With r²SCAN+rVV10, we obtain for the etch step SF4(g) → F (on 1 W) + SF3 (on 1 O) (SF4 breaking its S-F bond) on clean monoclinic WO3(001) surface (lateral cell area of 1.08 nm²) a qTS(W) of the reacting atom (Bader) of 3.21 e, a qTS(O) of the reacting atom (Bader) of -0.91 e, a qTS(S) of the reacting atom (Bader) of 2.48 e and a qTS(F) of the reacting atom (Bader) of -0.67 e.